Computed values

DFT (PBEsol) gives a neutral Ru vacancy in RuPt (space group R-3m) (32-atom cell, Pt-rich) a formation energy of 1.59 eV. HSE06 hybrid DFT predicts that Al substituting for Si in CaFe2Si2 (space group I4/mmm) (1 in 10) (remark: doubtful: it includes the strain energy of another functional's geometry) has a substitution energy E_sub of 0.88 eV. HSE06 hybrid DFT predicts that a neutral S vacancy (V_{S}) (4-fold site) in orthorhombic CsPS3 (space group #71) (supercell size: 40 atoms, reference: pure elements) (remark: doubtful: it includes the strain energy of another functional's geometry) has a formation energy of 0.91 eV. HSE06@PBE gives a nanosheet of monoclinic ordered SnS1.5Se0.5 (space group #8) (2L) (remark: doubtful) an electron affinity of 5.23 eV. DFT (PBEsol) predicts that the (100) surface of LaIr2GaGe (space group P4/nmm) (10.5 Å film) has a γ_surf of 1.50 J/m^2. HSE06 hybrid DFT predicts that the (110) tetragonal Ir2VZn surface (space group #123) (slab thickness = 7.9 Å) (remark: doubtful: it includes the strain energy of another functional's geometry) has a γ_surf of 2.61 J/m^2. r2SCAN+rVV10 gives a nanosheet of monoclinic MoS5SeTa2 (space group #8) (2L) (remark: doubtful) an electron work function of 6.01 eV. mBEEF gives a neutral Nb vacancy (V_{Nb}) in rhombohedral Mg4N8Nb3Zr (space group #166) (periodic cell with 32 atoms) a density of states N(E) averaged over approximately EF ± 0.4 eV of 0.156 states/eV per atom. HISS gives the (11-20) rhombohedral ordered Sn0.4Ge0.6Se0.4Te0.6 surface (space group #160) (slab thickness = 4.2 Å) a calculated band gap of 1.55 eV. PET-MAD-S 1.6 (machine-learned potential) predicts that tetragonal Ge2TaTi2Zr (space group #99) has an elastic stiffness constant C44 of 57.86 GPa, a νH of 0.370, a vL (polycrystal) of 4.673 km/s, a polycrystalline shear wave velocity of 2.126 km/s and an elastic Debye temperature θD of 276.7 K. r2SCAN+D4 gives a neutral As vacancy (next to 4 Ga) in Ga7AlAs2Sb6 (space group Cm) (32-atom cell, from the pure elements) a formation energy of 3.25 eV. DFT (PBEsol) gives the (10-10) trigonal O5Sc2Zn2 surface (space group #164) (slab thickness = 5.5 Å) an electron affinity of 4.51 eV. DFT-LDA predicts that Ge substituting for Si (Ge_{Si}) (next to 2 C) in tetragonal CSi4 (space group #141) (1 in every 40 substituted) (remark: doubtful: it includes the strain energy of another functional's geometry) has a substitution energy E_sub of 0.48 eV. rev-vdW-DF2 predicts that Ag3Cl5F (space group Imm2) has a calculated band gap of 0.00 eV. HSE06 hybrid DFT gives YMoN3 (space group C2/c) a unit cell dimension a of 10.96 Å, a b-axis lattice constant of 9.467 Å and a length of lattice vector c of 6.220 Å. HSE06 hybrid DFT gives Bi substituting for Mg (Bi_{Mg}) in normal spinel magnesium aluminium oxide (1 in every 8 substituted) a calculated largest Eg near the Fermi energy of 4.036 eV, a calculated energy separation between the highest filled and lowest empty states of 0.769 eV, a net spin magnetisation per cell of 1 μB and a largest local magnetic moment (spin contribution) of 0.346 μB. BEEF-vdW predicts that the (110) tetragonal Cu5Pd4 surface (space group #139) (slab thickness = 17.0 Å) has an electron work function of 5.00 eV. optB88-vdW predicts that a neutral La-on-Mg antisite defect (La_{Mg}) in rhombohedral Al2LaMgPt4 (space group #166) (supercell size: 32 atoms, reference: pure elements) (remark: doubtful: it includes the strain energy of another functional's geometry) has a formation energy of 2.37 eV. r2SCAN meta-GGA predicts that the (100) surface of K2Sn3Te5 (space group C2/m) (20.4 Å film) has a γ_surf of 0.13 J/m^2. TASK gives the (110) orthorhombic H6PtSr2 surface (space group #64) (slab thickness = 10.2 Å) a VBM depth below vacuum of 3.83 eV. HSE06 hybrid DFT gives orthorhombic La3PSe2 (space group #71) a density of states N(E) averaged over approximately EF ± 0.4 eV of 0.364 states/eV per atom. HSE03 gives a nanosheet of monoclinic PdTe4V (space group #8) (2L) a calculated band gap of 0.00 eV. r2SCAN meta-GGA gives Au2Ag (space group Cmcm) a formation energy of -0.07 eV atom⁻¹. r2SCAN meta-GGA predicts that Au substituting for Pd (Au_{Pd}) (site 2 of 4) in tetragonal BiCu2Pd9 (space group #123) (1 in every 18 substituted) has a substitution energy E_sub of -0.13 eV. r2SCAN+D3(BJ) gives the (100) surface of Hf2Ti4In3 (space group C2/m) (6.9 Å film) an electron work function of 3.92 eV. DFT (PBEsol) predicts that monoclinic ordered AgCuAl0.5In0.5GaSe2Te2 (space group #5) has a calculated band gap of 0.17 eV. r2SCAN meta-GGA predicts that the (0001) hexagonal NbRu3 surface (space group #194) (slab thickness = 6.5 Å) has a mean NN distance of 2.628 Å, an extent of the slab's atomic coordinates along the surface normal of 4.243 Å and a minimum nearest-neighbour distance of 2.590 Å. r2SCAN+SOC gives a neutral Pt vacancy (V_{Pt}) (site 3 of 4) in tetragonal AlNb2Pt9 (space group #123) (supercell size: 24 atoms, reference: pure elements) (remark: doubtful: it includes the strain energy of another functional's geometry) a formation energy of 1.89 eV. DFT-LDA predicts that the (110) full-Heusler PbPd2Sc surface (slab thickness = 7.0 Å) (remark: doubtful: it includes the strain energy of another functional's geometry) has a γ_surf of 1.26 J/m^2. r2SCAN meta-GGA predicts that Si substituting for Cu (Si_{Cu}) in B2 CuPd (space group #221) (25% Si-doped) has a unit cell dimension a of 2.977 Å, a mean distance between the dopant and its 8 nearest neighbours of 2.578 Å and a relative change in mean atomic volume of -0.259 %. r2SCAN meta-GGA predicts that a neutral Pd vacancy (V_{Pd}) (10-fold site) in tetragonal As2Pd7Te2Zn (space group #139) (supercell size: 24 atoms, reference: pure elements) has a formation energy of 1.58 eV. HSE06 hybrid DFT predicts that monoclinic ordered Cd0.4Hg0.2Zn0.4S (space group #8) has a V/N of 23.2 A^3/atom.